{"compound": "intermetallic AuAg₆", "space_group": "R3̄m", "system": "at 10 GPa", "method": "PBEsol", "volume per atom [Å³/atom]": 15.7}
{"compound": "In₃Al₅P₆As₂", "space_group": "R3m", "method": "GFN1-xTB (tight binding)", "volume per atom [Å³/atom]": 23.3}
{"compound": "intermetallic Ni₂AuIn", "space_group": "P4/mmm", "system": "under biaxial strain of +0.75% in the (100) plane", "method": "r²SCAN", "volume per atom [Å³/atom]": 14.5}
{"compound": "BaPd2As2", "space_group": "C2/m", "system": "at 3 GPa", "method": "r²SCAN", "volume per atom [Å³/atom]": 20.5}
{"compound": "LaFCl₂", "space_group": "P6₃/mmc", "system": "under biaxial strain of +1.6% in the (0001) plane", "method": "HSE06+D3", "volume per atom [Å³/atom]": 25.0}
{"compound": "intermetallic Hf₃Ti₂In₃", "space_group": "Immm", "method": "PBEsol", "volume per atom [Å³/atom]": 19.9}
{"compound": "InAl₂P₂Bi", "space_group": "Imm2", "method": "HSE06", "volume per atom [Å³/atom]": 25.5}
{"compound": "yttrium manganese cobalt germanide (YMnCoGe₂)", "space_group": "I4̄m2", "method": "MACE-MPA-0 (machine-learned potential)", "volume per atom [Å³/atom]": 16.7}